r2SCAN with a full core hole run on amorphous InGaZnO_x (In/Ga/Zn molar ratio 1/1/2), O atom (of those within 4 Å) whose 1s level changes most at an O vacancy (charge +2) (remark: such values missed their lab check; a learned potential made the glass; some sites aren't minima in HSE06; most sites include a lasting rearrangement of the glass) finished: shift of the centroid of the O K-edge absorption (relative to the same atom without the defect, mean over 16 sites) = -0.03 eV, shift of the centroid of the O K-edge absorption (relative to the same atom without the defect, lowest of 16 sites) = -0.22 eV, shift of the centroid of the O K-edge absorption (relative to the same atom without the defect, highest of 16 sites) = 0.32 eV, scatter (1σ) of the shift of the centroid of the O K-edge absorption (over 16 sites) = 0.16 eV
r2SCAN with HSE06 band edges run on gallium arsenide (GaAs), point defect Cu_Ga, dopant-favourable growth limit, (Δμ_Cu, Δμ_Ga) = (0, -0.9) eV with respect to the elements (remark: not checked against measurements) finished: formation energy with Fermi level at valence band top (charge 0) = 1.36 eV, formation energy with Fermi level at valence band top (charge -1) = 1.56 eV, formation energy with Fermi level at valence band top (charge -2) = 2.12 eV, formation energy with Fermi level in mid gap = 0.76 eV
PBEsol (partly with r2SCAN force constants) + T-matrix and Boltzmann transport run on gallium antimonide (GaSb), point defect Sn_Ga, defects of charge +1, ignoring scattering from mobile carriers (remark: the same calculation in r2SCAN missed its lab check on dopants that give free carriers; the defect's scattering is probably a little low; the host's gap nearly or wholly closes in this functional) finished: lattice thermal conductivity at 300 K (1e17 defects/cm³) = 29.9 W/(m K), lattice thermal conductivity at 300 K (1e18 defects/cm³) = 29.8 W/(m K), lattice thermal conductivity at 300 K (1e19 defects/cm³) = 29.0 W/(m K), lattice thermal conductivity at 300 K (1e20 defects/cm³) = 23.6 W/(m K), lattice thermal conductivity at 300 K (1e21 defects/cm³) = 12.9 W/(m K)
HSE06 hybrid DFT run on H interstitial near where pseudomorphic Al0.25Ga0.75N meets the (0001) face of GaN, 2.5 Å into the Al0.25Ga0.75N from interface 1, the Ga face, (0001), of GaN against Al0.25Ga0.75N, bonded to 1 Ga + 1 N at charge +1, bonded to 1 Al + 2 Ga at charge -1 (remark: one site in one model; its depth differs with its charge) finished: net spin moment (charge state +1) = 0.00 μB, length of the H atom's shortest bond, to N (charge state +1) = 1.003 Å, intrinsic atomic orbital (IAO) charge of the H atom (charge state +1) = 0.24 e
HSE06 hybrid DFT run on monoclinic hafnium oxide (P21/c), point defect B_i, spin-1/2 center with charge +2 and roughly C1 symmetry (remark: this charge is never the stable one) finished: net spin on all the B atoms = 0.50 electrons, net spin on all the Hf atoms = 0.16 electrons, net spin on all the O atoms = 0.34 electrons
rev-vdW-DF2 run on loss of one H atom from adsorbed CH3NH to the surface, forming CH2NH* and H*, on Si-terminated Mo5Si3(110) finished: C-H distance in the transition state (breaking bond) = 1.62 Å, magnitude of the transition state's imaginary frequency (rigid slab) = 843 cm-1, net Bader charge on the adsorbate in the transition state = -0.56 e, zero-point correction to the forward barrier = -0.17 eV
r2SCAN on r2SCAN+rVV10 geometries run on bare Rh(111) surface, C atom (bonded to 3 F and C; C-F 1.34 to 1.35 Å, C-C 1.52 Å) of intact adsorbed hexafluoroacetylacetone (enol), adsorbed at an areal density of 1.01/nm² finished: Bader charge of C (ground state) = 1.83 e, Bader charge of C (with the core hole, counting its charge) = 0.84 e, adsorbate's gain of Bader electrons with the core hole (which overstates the charge transfer) = 0.66
HSE06 hybrid DFT run on monoclinic IGZO (InGaZnO4) (P2/m), nearest-neighbor V_Zn–V_Zn pair, Ga and Zn ordered in rows, charge -1, spin 1/2, about C1 symmetry, nucleus: Ga with 5 O at 1.88 to 2.06 Å, 2.89 Å from the atom with the most spin finished: quadrupole coupling eQVzz/h of ⁶⁹Ga = 25.3 MHz, field-gradient asymmetry η = 0.17, net spin on the atom (in its Voronoi cell) = -0.001 electrons, net s spin on the atom (in its PAW sphere) = -0.002 electrons, net p spin on the atom (in its PAW sphere) = -0.003 electrons, net d spin on the atom (in its PAW sphere) = 0.002 electrons
PBEsol on HSE06 geometries run on 4H-silicon carbide, nearest-neighbor C_i–Al_Si pair, 4H polytype, charge 0, spin 1/2, on the quasi-cubic site of Si, about Cs symmetry, nucleus: C with 4 Si at 1.86 to 1.90 Å, 3.02 Å from the atom with the most spin, mean of 2 alike finished: isotropic ¹³C hyperfine coupling a = 8.53 MHz, axial ¹³C hyperfine coupling b (A∥ = a + 2b) = 1.90 MHz, net spin on the atom (in its Voronoi cell) = 0.018 electrons
LAK run on hexagonal HfPtGa intermetallic (P-62c), r2SCAN-relaxed structure finished: ballistic conductance per area (across the (0001) plane) = 0.299 ×10¹⁵ S/m², ballistic conductance per area (across the (10-10) plane) = 0.113 ×10¹⁵ S/m², ballistic conductance per area (across the (11-20) plane) = 0.117 ×10¹⁵ S/m², ballistic conductance per area (across the (10-11) plane) = 0.214 ×10¹⁵ S/m²
PBEsol on r2SCAN+rVV10 geometries run on MFM capacitor at V = 0 (film: Pca21 HfO2 (001), both electrodes: TiB2 (0001) with B termination), sharp-interface monodomain model, 8 cation planes, TiB2 (AlB2 prototype) strained to the film's in-plane cell, cubic fluorite reference for P (remark: the same calculation in HSE06 missed its lab check) finished: electron barrier (interface that the polarization points away from) = 2.18 eV, electron barrier (interface that the polarization points toward) = 2.65 eV, hole barrier (interface that the polarization points away from) = 2.30 eV, hole barrier (interface that the polarization points toward) = 1.84 eV
PBE0-D3(BJ) run on gaseous Re(CO)5 finished: shortest Re-C distance (centre to ligand) = 1.908 Å, longest Re-C distance (centre to ligand) = 1.990 Å, intrinsic atomic orbital charge on the central Re = 0.42 e, Bader charge on the central Re = 1.19 e
r2SCAN-D4//ωB97X-D3(BJ) run on the gas-phase ion-pair formation e⁻ + SeH(OiPr) → Se(OiPr)⁺ + H⁻ + e⁻ (remark: not checked against measurements) finished: thermochemical threshold energy at 0 K = 10.43 eV
ωB97X-D3(BJ) run on the gas-phase protolysis NbF5 + (CH3)2NNH2 → Nb(CH3N(CH3)NH)F4 + HF finished: Nb-N distance (new bond in the first product) = 1.95 Å, Nb-N Mayer bond order (new bond in the first product) = 1.37, Hirshfeld charge on the Nb in the first product = 0.99 e, H-F distance (new bond in the second product) = 0.93 Å, H-F Mayer bond order (new bond in the second product) = 0.97
LAK run on NiAs-type rhodium monotelluride (remark: not checked against measurements) finished: Fermi surface area summed over both spins = 28.9 Å⁻², mean Fermi velocity = 6.82 ×10⁵ m/s, density of states at the Fermi level = 0.599 states/(eV atom)
LAK on r2SCAN geometries run on amorphous InGaZnO_x (In/Ga/Zn molar ratio 5/1/6), O atom (bonded to 1 In and 3 Zn; 3.91 Å from the defect) at an O vacancy holding one H (charge +1; as H on metal; the missing O was bonded to 2 In and 2 Zn; nearest metals Zn at 2.2 Å, In at 2.2 Å, Zn at 2.6 Å, Zn at 2.6 Å and In at 2.7 Å) (remark: such values missed their lab check; a learned potential made the glass) finished: quadrupole coupling C_Q of ¹⁷O = 2.43 MHz